First-principles data

WN [No. 221], Cr interstitial by r2SCAN → q_Bader(Cr) 1.53 e, atomic magnetic moment of chromium 2.35 μ_B, defect relaxation volume 7.7 Å³, nearest Cr–N separation 2.02 Å
Ni₂Si [No. 62], interstitial Cr diffusion, b is the shortest and c the longest lattice vector by r2SCAN → QTAIM (Bader) net atomic charge of Cr at the saddle point 0.60 e, local magnetic moment on Cr in the transition state 2.29 μ_B, relaxation volume at the saddle point 21.8 Å³, minimum Cr-Ni distance at the transition state 2.13 Å, minimum Cr-Si distance at the transition state 2.19 Å